Computed values

Calculations on a surface Ga atom (bonded to 3 O, and to N of the adsorbate; 0.2 Å below the adsorbate-free surface's top heavy atom) beside reacted trisilylamine (split into H8NSi3 (on Ga and O) and H (on Ga)) on clean (010) surface of β-Ga2O3 (coverage 0.73 per nm²) with r2SCAN ΔSCF on r2SCAN+rVV10 geometries (remark: its lab check passed, but had no case like this; the surface is metastable, as it has a lower form; other products may be lower) yield an EB(Ga 2p3/2) − EB(substrate Ga 2p3/2) of 0.08 eV, an initial-state Ga 2p3/2 chemical shift referenced to the substrate signal of 0.22 eV and a ΔBE_final(Ga 2p3/2) vs. substrate peak of -0.14 eV.
With PBEsol ΔSCF on r2SCAN+rVV10 geometries, we obtain for a surface Ga atom (bonded to 3 N, and to N of the adsorbate; level with the adsorbate-free surface's top heavy atom) beside intact adsorbed SiMe3(NMe2) on bare GaN(10-10) (coverage 1.01 per nm²) (remark: its lab check passed, but had no case like this; at best metastable, as a reacted form is lower) an EB(Ga 2p3/2) − EB(substrate Ga 2p3/2) of 0.23 eV.